Simulation summary

- gas-phase reaction BiMe2(NCO) → BiMe2 + NCO: a collision-limit estimate on PBE0-D3(BJ) (remark: not checked against measurements) log10 of an upper bound on the high-pressure rate constant in s⁻¹ (200 °C) -16.1, log10 of an upper bound on the high-pressure rate constant in s⁻¹ (300 °C) -10.2, log10 of an upper bound on the high-pressure rate constant in s⁻¹ (400 °C) -6.0
- the gas-phase reaction TeCl(NEtMe) → TeCl + NEtMe: a collision-limit estimate on r2SCAN-D4//PBE0-D3(BJ) (remark: not checked against measurements; spin-orbit coupling is treated only roughly) log10 of an upper bound on the high-pressure rate constant in s⁻¹ (200 °C) -0.6, log10 of an upper bound on the high-pressure rate constant in s⁻¹ (300 °C) 2.7, log10 of an upper bound on the high-pressure rate constant in s⁻¹ (400 °C) 5.0
- the gas-phase reaction Hf(OMe)3(OiPr) → Hf(OMe)2(OiPr) + OMe: a collision-limit estimate on CCSD(T)//PBE0-D3(BJ) (remark: not checked against measurements) log10 of an upper bound on the high-pressure rate constant in s⁻¹ (200 °C) -34.8, log10 of an upper bound on the high-pressure rate constant in s⁻¹ (300 °C) -25.2, log10 of an upper bound on the high-pressure rate constant in s⁻¹ (400 °C) -18.4
- gas-phase reaction Ir(allyl)(C2H4)2 → Ir(allyl)(C2H4) + C2H4: a collision-limit estimate on r2SCAN-D4//PBE0-D3(BJ) (remark: not checked against measurements) log10 of an upper bound on the high-pressure rate constant in s⁻¹ (200 °C) 1.4, log10 of an upper bound on the high-pressure rate constant in s⁻¹ (300 °C) 4.4, log10 of an upper bound on the high-pressure rate constant in s⁻¹ (400 °C) 6.5
- gas-phase reaction PMe2(OSiMe3) → PMe2 + OSiMe3: a collision-limit estimate on PBE0-D3(BJ) (remark: not checked against measurements) log10 of an upper bound on the high-pressure rate constant in s⁻¹ (200 °C) -24.3, log10 of an upper bound on the high-pressure rate constant in s⁻¹ (300 °C) -16.6, log10 of an upper bound on the high-pressure rate constant in s⁻¹ (400 °C) -11.2
- gas-phase reaction SbMe2(OSiMe3) → SbMe2 + OSiMe3: a collision-limit estimate on CCSD(T)//PBE0-D3(BJ) (remark: not checked against measurements) log10 of an upper bound on the high-pressure rate constant in s⁻¹ (200 °C) -21.6, log10 of an upper bound on the high-pressure rate constant in s⁻¹ (300 °C) -14.5, log10 of an upper bound on the high-pressure rate constant in s⁻¹ (400 °C) -9.5
- the gas-phase reaction SiF3(NSi2H6) → SiF3 + NSi2H6, NSi2H6: disilylamido: a collision-limit estimate on ωB97M-V//PBE0-D3(BJ) (remark: not checked against measurements) log10 of an upper bound on the high-pressure rate constant in s⁻¹ (200 °C) -37.9, log10 of an upper bound on the high-pressure rate constant in s⁻¹ (300 °C) -27.9, log10 of an upper bound on the high-pressure rate constant in s⁻¹ (400 °C) -20.9
- gas-phase reaction TeMe(nPr) → TeMe + nPr: a collision-limit estimate on PBE0-D3(BJ) (remark: not checked against measurements; spin-orbit coupling is treated only roughly) log10 of an upper bound on the high-pressure rate constant in s⁻¹ (200 °C) -4.2, log10 of an upper bound on the high-pressure rate constant in s⁻¹ (300 °C) -0.2, log10 of an upper bound on the high-pressure rate constant in s⁻¹ (400 °C) 2.6
- gas-phase reaction HfCp(OH)3 → HfCp(OH)2 + OH: a collision-limit estimate on ωB97M(2)//PBE0-D3(BJ) (remark: not checked against measurements) log10 of an upper bound on the high-pressure rate constant in s⁻¹ (200 °C) -39.5, log10 of an upper bound on the high-pressure rate constant in s⁻¹ (300 °C) -29.6, log10 of an upper bound on the high-pressure rate constant in s⁻¹ (400 °C) -22.7
- gas-phase reaction GeMe3(NSi2H6) → GeMe3 + NSi2H6, NSi2H6: disilylamido: a collision-limit estimate on ωB97M(2)//PBE0-D3(BJ) (remark: not checked against measurements) log10 of an upper bound on the high-pressure rate constant in s⁻¹ (200 °C) -26.2, log10 of an upper bound on the high-pressure rate constant in s⁻¹ (300 °C) -18.2, log10 of an upper bound on the high-pressure rate constant in s⁻¹ (400 °C) -12.6
- the gas-phase reaction [Zn(CF3)2]2 → 2 Zn(CF3)2: a collision-limit estimate on ωB97M(2)//PBE0-D3(BJ) (remark: not checked against measurements; the dimer is a loose pair) log10 of an upper bound on the high-pressure rate constant in s⁻¹ (200 °C) 12.2
- gas-phase reaction AlHEt2 → AlHEt + Et: a collision-limit estimate on PBE0-D3(BJ) (remark: not checked against measurements) log10 of an upper bound on the high-pressure rate constant in s⁻¹ (200 °C) -13.7, log10 of an upper bound on the high-pressure rate constant in s⁻¹ (300 °C) -7.9, log10 of an upper bound on the high-pressure rate constant in s⁻¹ (400 °C) -3.8
- gas-phase reaction YCl2(OSiMe3) → YCl2 + OSiMe3: a collision-limit estimate on ωB97M-V//PBE0-D3(BJ) (remark: not checked against measurements) log10 of an upper bound on the high-pressure rate constant in s⁻¹ (200 °C) -43.9, log10 of an upper bound on the high-pressure rate constant in s⁻¹ (300 °C) -33.0, log10 of an upper bound on the high-pressure rate constant in s⁻¹ (400 °C) -25.3
- the gas-phase reaction ZnH(tBu) → ZnH + tBu: a collision-limit estimate on PBE0-D3(BJ) (remark: not checked against measurements) log10 of an upper bound on the high-pressure rate constant in s⁻¹ (200 °C) -6.5, log10 of an upper bound on the high-pressure rate constant in s⁻¹ (300 °C) -2.1, log10 of an upper bound on the high-pressure rate constant in s⁻¹ (400 °C) 0.9
- gas-phase reaction Nb(O)Et3 → Nb(O)Et2 + Et: a collision-limit estimate on r2SCAN-D4//PBE0-D3(BJ) (remark: not checked against measurements) log10 of an upper bound on the high-pressure rate constant in s⁻¹ (200 °C) -8.2, log10 of an upper bound on the high-pressure rate constant in s⁻¹ (300 °C) -3.5, log10 of an upper bound on the high-pressure rate constant in s⁻¹ (400 °C) -0.2
- gas-phase reaction ZnCl2(OH2) → ZnCl2 + H2O: a collision-limit estimate on ωB97M-V//PBE0-D3(BJ) (remark: not checked against measurements) log10 of an upper bound on the high-pressure rate constant in s⁻¹ (200 °C) 9.5, log10 of an upper bound on the high-pressure rate constant in s⁻¹ (300 °C) 10.5, log10 of an upper bound on the high-pressure rate constant in s⁻¹ (400 °C) 11.2
- gas-phase reaction Mo(NEt2)4 → Mo(NEt2)3 + NEt2: a collision-limit estimate on r2SCAN-D4//PBE0-D3(BJ) (remark: not checked against measurements) log10 of an upper bound on the high-pressure rate constant in s⁻¹ (200 °C) -6.1, log10 of an upper bound on the high-pressure rate constant in s⁻¹ (300 °C) -1.3, log10 of an upper bound on the high-pressure rate constant in s⁻¹ (400 °C) 2.1
- the gas-phase reaction WCl5(NMe2) → WCl4(NMe2) + Cl: a collision-limit estimate on CCSD(T)//PBE0-D3(BJ) (remark: not checked against measurements) log10 of an upper bound on the high-pressure rate constant in s⁻¹ (200 °C) -6.4, log10 of an upper bound on the high-pressure rate constant in s⁻¹ (300 °C) -2.3, log10 of an upper bound on the high-pressure rate constant in s⁻¹ (400 °C) 0.6
- gas-phase reaction Si(NC4H8)(OMe)3 → Si(OMe)3 + NC4H8, NC4H8: pyrrolidino: a collision-limit estimate on r2SCAN-D4//PBE0-D3(BJ) (remark: not checked against measurements) log10 of an upper bound on the high-pressure rate constant in s⁻¹ (200 °C) -22.3, log10 of an upper bound on the high-pressure rate constant in s⁻¹ (300 °C) -14.9, log10 of an upper bound on the high-pressure rate constant in s⁻¹ (400 °C) -9.7
- gas-phase reaction Zr(NMe2)3(OiPr) → Zr(NMe2)2(OiPr) + NMe2: a collision-limit estimate on ωB97M(2)//PBE0-D3(BJ) (remark: not checked against measurements) log10 of an upper bound on the high-pressure rate constant in s⁻¹ (200 °C) -20.8, log10 of an upper bound on the high-pressure rate constant in s⁻¹ (300 °C) -13.7, log10 of an upper bound on the high-pressure rate constant in s⁻¹ (400 °C) -8.8
- gas-phase reaction Sr(hfac)2 → Sr(hfac) + hfac, hfac: hexafluoroacetylacetonato: a collision-limit estimate on r2SCAN-D4//PBE0-D3(BJ) (remark: not checked against measurements) log10 of an upper bound on the high-pressure rate constant in s⁻¹ (200 °C) -34.6, log10 of an upper bound on the high-pressure rate constant in s⁻¹ (300 °C) -24.9, log10 of an upper bound on the high-pressure rate constant in s⁻¹ (400 °C) -18.0
- the gas-phase reaction SeH(OH) → SeH + OH: a collision-limit estimate on ωB97M-V//PBE0-D3(BJ) (remark: not checked against measurements) log10 of an upper bound on the high-pressure rate constant in s⁻¹ (200 °C) -11.4, log10 of an upper bound on the high-pressure rate constant in s⁻¹ (300 °C) -6.5, log10 of an upper bound on the high-pressure rate constant in s⁻¹ (400 °C) -3.1
- gas-phase reaction GaMe2(OMe) → GaMe(OMe) + Me: a collision-limit estimate on CCSD(T)//PBE0-D3(BJ) (remark: not checked against measurements) log10 of an upper bound on the high-pressure rate constant in s⁻¹ (200 °C) -16.7, log10 of an upper bound on the high-pressure rate constant in s⁻¹ (300 °C) -10.6, log10 of an upper bound on the high-pressure rate constant in s⁻¹ (400 °C) -6.3
- gas-phase reaction TeH(SH) → TeH + SH: a collision-limit estimate on ωB97M-V//PBE0-D3(BJ) (remark: not checked against measurements; spin-orbit coupling is treated only roughly) log10 of an upper bound on the high-pressure rate constant in s⁻¹ (200 °C) -6.7, log10 of an upper bound on the high-pressure rate constant in s⁻¹ (300 °C) -2.7, log10 of an upper bound on the high-pressure rate constant in s⁻¹ (400 °C) 0.1